Calculated properties

We ran SevenNet-0 (machine-learned potential) on In3BiO7 (Cmcm) and found that its mean atomic volume is 13 Å^3/atom. We ran PBEsol on Rb2K2CdBi2 (R-3m) and found that its mean atomic volume is 48 Å^3/atom. When CaCuF6 (C2/m) is calculated with PBEsol, the a is 6.016 Å, the unit cell dimension b is 6.659 Å, the lattice constant c is 4.977 Å, the mass per unit volume is 3.872 g cm⁻³, the average nearest-neighbor distance is 1.914 Å and the angle between the a and c axes of the conventional cell is 110.6 degrees. When C18H12CuS12 (P-1) is calculated with N12 (remark: doubtful: it includes the strain energy of another functional's geometry), the enthalpy of formation is 0.1 eV/atom.